First-principles data

crystal	symmetry	method	absorptive part of the interband relative permittivity at 0.5 eV	absorptive part of the interband relative permittivity at 0.75 eV	absorptive part of the interband relative permittivity at 1 eV	absorptive part of the interband relative permittivity at 1.25 eV	absorptive part of the interband relative permittivity at 1.5 eV	absorptive part of the interband relative permittivity at 2 eV
Ga1 Mg1 Y1 Zn1	No. 216	DFT (r2SCAN)	68	90	58	22	13	26